DFT results

Q: What does r²SCAN+rVV10 give for La+W co-substituted ZrO2 with the tetragonal P42/nmc structure (cation-site fractions: 12.5% La, 6.25% W) (fully relaxed Zr26La4W2O64 supercell, one special quasi-random structure) (remark: the tetragonal cell is distorted, and is tetragonal only on average)?
A: The average effective coordination number of La is 7.6, the mean interatomic distance from La to its bonded neighbors is 2.420 Å, the average effective coordination number of Zr is 6.4, the mean interatomic distance from Zr to its bonded neighbors is 2.151 Å, the average effective coordination number of W is 5.1 and the mean interatomic distance from W to its bonded neighbors is 1.877 Å.